Calculated properties

InGaAl4P6 [C222], +1.5% uniaxial strain along [010], other dimensions held by WC (remark: doubtful) → CBM effective mass 0.35 m0
CsNa3Se6 [Cm] by PBEsol → density ρ 4.113 g/cm3, average nearest-neighbor distance 2.681 angstrom, a-axis length 9.873 angstrom, cell parameter along the b axis 7.382 angstrom, lattice parameter c 7.633 angstrom, β (conventional cell) 101.3 degrees